crystal  symmetry  system  functional  result
B1 Ga1 Sc3  No. 221  -  DFT (PBEsol)  modulus of rigidity 55 GPa; elastic modulus (E) 135 GPa
Ag2 Ge1 Hg2 O4  No. 23  -  HSEsol  E_form -0.69 eV atom⁻¹
CuAl₂ (copper dialuminide)  No. 71  -  DFT (r2SCAN)  bandwidth of hyperbolic dispersion 0.00 eV; CIELAB chroma C*ab 4; L* 88; a* 4; colour coordinate b* 2; plasma energy (minimum over polarisation directions) 9.32 eV
CsBaSb  P63/mmc  temperature: 300  DFT (r2SCAN)  lattice thermal conductivity along the most conductive direction at 300 K (BTE, r2SCAN) 0.75 W m⁻¹ K⁻¹; lattice contribution to the thermal conductivity at 300 K (directional average, single isotope per element, r2SCAN + BTE) 0.73 W m⁻¹ K⁻¹; r2SCAN BTE 4ph share of heat-carrying phonon scattering at T = 300 K 16.0 %; phonon mean free path at which the normalized cumulative κL reaches 0.5 (BTE with r2SCAN, T = 300 K) 7.7 nm; aa component of the lattice thermal conductivity tensor at 300 K (BTE with r2SCAN force constants) 0.73 W m⁻¹ K⁻¹; lattice contribution to the thermal conductivity along b at 300 K (Boltzmann transport, r2SCAN meta-GGA) 0.73 W m⁻¹ K⁻¹
CaSb2S4  C2/m  -  r2SCAN+rVV10  mass density 3.44 g/cm3; E_compound − E_competing phases 40 meV/atom; atomization energy per atom 3.77 eV atom⁻¹
As6 H2 Si5  No. 217  -  DFT (r2SCAN)  incompressibility 40 GPa
Ta4C3  P63/mmc  -  DFT (PBEsol)  mass density 14.72 g/cm3; E_compound − E_competing phases 48 meV/atom; Fermi-level density of states 0.25 per eV per atom
HgZn2S3  Imm2  -  hybrid DFT (HSE06)  average volume per atom 21.7 Å3/atom
O12 Sc6 W1  No. 148  (0001) slab  DFT (r2SCAN)  E_surf 1.17 J/m^2
Ag8 Ba1  No. 63  -  DFT (r2SCAN)  incompressibility 65 GPa
BaSrO2  R-3m  -  hybrid DFT (HSE06)  magnetic moment 0.00 Bohr magnetons per atom
Ni5 O8  No. 2  -  r2SCAN+U  modulus of rigidity 86 GPa; elastic modulus (E) 223 GPa